DFT results

- a single Mo adatom on Mo(110) with In in a quarter of its top layer: transition-state theory on PBEsol with r²SCAN+rVV10's prefactor (remark: not checked against measurements; the added element's arrangement is assumed; the prefactor is assumed, and may be tenfold off) rate per path of exchange with a surface atom (25 °C) 2.9e-24 s⁻¹, rate per path of exchange with a surface atom (100 °C) 7e-17 s⁻¹, rate per path of exchange with a surface atom (250 °C) 1.8e-08 s⁻¹, rate per path of exchange with a surface atom (400 °C) 0.00084 s⁻¹
- W monomer on a monolayer of Pt strained pseudomorphically to Ru(0001): transition-state theory on RPBE (remark: not checked against measurements; the added element's arrangement is assumed; the prefactor is assumed, and may be tenfold off) rate per path of exchange with a surface atom (25 °C) 0.22 s⁻¹, rate per path of exchange with a surface atom (100 °C) 140 s⁻¹, rate per path of exchange with a surface atom (250 °C) 230000 s⁻¹, rate per path of exchange with a surface atom (400 °C) 1.5e+07 s⁻¹
- single Mo atom adsorbed on Cu(100) with 1/4 of the top-layer Cu atoms replaced by Mo: transition-state theory on PBEsol (remark: not checked against measurements; a lower route may have been missed; the added element's arrangement is assumed; the prefactor is assumed, and may be tenfold off) rate per path of exchange with a surface atom (25 °C) 4.7e+07 s⁻¹, rate per path of exchange with a surface atom (100 °C) 5e+08 s⁻¹, rate per path of exchange with a surface atom (250 °C) 7.5e+09 s⁻¹, rate per path of exchange with a surface atom (400 °C) 3.4e+10 s⁻¹
- Co monomer on a monolayer of Ti strained pseudomorphically to Ta(110): transition-state theory on PBEsol (remark: not checked against measurements; functionals disagree on its spin; the added element's arrangement is assumed; the prefactor is assumed, and may be tenfold off) rate per path of exchange with a surface atom (25 °C) 0.041 s⁻¹, rate per path of exchange with a surface atom (100 °C) 23 s⁻¹, rate per path of exchange with a surface atom (250 °C) 30000 s⁻¹, rate per path of exchange with a surface atom (400 °C) 1.6e+06 s⁻¹
- one adsorbed Ir atom on an Rh(100) substrate: transition-state theory on PBEsol with r²SCAN+rVV10's prefactor (remark: the same calculation in r2SCAN+rVV10 missed its lab check on barriers; functionals disagree on its spin; the prefactor is assumed, and may be tenfold off) rate per path of exchange with a surface atom (25 °C) 2e-05 s⁻¹, rate per path of exchange with a surface atom (100 °C) 0.053 s⁻¹, rate per path of exchange with a surface atom (250 °C) 420 s⁻¹, rate per path of exchange with a surface atom (400 °C) 62000 s⁻¹
- Cu monomer on Co(0001) with a quarter of the first-layer atoms replaced by Sb: transition-state theory on r²SCAN+rVV10 with RPBE's prefactor (remark: not checked against measurements; the added element's arrangement is assumed; the prefactor is assumed, and may be tenfold off) rate per path of exchange with a surface atom (25 °C) 0.00029 s⁻¹, rate per path of exchange with a surface atom (100 °C) 0.43 s⁻¹, rate per path of exchange with a surface atom (250 °C) 1800 s⁻¹, rate per path of exchange with a surface atom (400 °C) 180000 s⁻¹
- individual W adatom on a one-atom-thick Pt overlayer lattice-matched to its W(110) substrate: transition-state theory on PBEsol with r²SCAN+rVV10's prefactor (remark: not checked against measurements; the added element's arrangement is assumed; the prefactor is assumed, and may be tenfold off) rate per path of exchange with a surface atom (25 °C) 21000 s⁻¹, rate per path of exchange with a surface atom (100 °C) 930000 s⁻¹, rate per path of exchange with a surface atom (250 °C) 6.9e+07 s⁻¹, rate per path of exchange with a surface atom (400 °C) 7.6e+08 s⁻¹